Calculated properties

Formula, Case, Method, Remark, Result
gaseous RuCl, name: ruthenium monochloride, ωB97M-V without VV10//ωB97X-D3(BJ), not checked against measurements, mean static electronic polarizability 7.57 Å³
tetragonal (P42/nmc) Hf₀.₅Zr₀.₅O₂ doped with Mo on 12.5% of the cation sites and charge-compensating vacancies on 6.25% of the cation sites, "σ = 0, single SQS configuration, Zr₁₄Hf₁₂Mo₄O₆₄", LDA, "not checked against measurements; the tetragonal cell is distorted, and is tetragonal only on average", shortest edge of the pseudocubic cell 5.020 Å; middle edge of the pseudocubic cell 5.025 Å; longest edge of the pseudocubic cell 5.172 Å
clean C54-TiSi₂(001), "HfCl4 adsorbed on a full inhibitor layer of butylphosphonic acid (bound by BuPO3H2 → PC4H10O3* + H*; 3.8 per nm²), less one molecule per cell,, slab cell with a surface area of 1.57 nm²", rev-vdW-DF2//r²SCAN+rVV10, not checked against measurements; includes a rearrangement of the surface; the slab has a lower form, molecular adsorption energy (negative if bound) -1.69 eV
gaseous SiEt(OMe)3, name: ethyltrimethoxysilane, PBE0-D3(BJ)//ωB97X-D3(BJ), not checked against measurements, vertical ionization energy 9.55 eV; adiabatic ionization energy 8.76 eV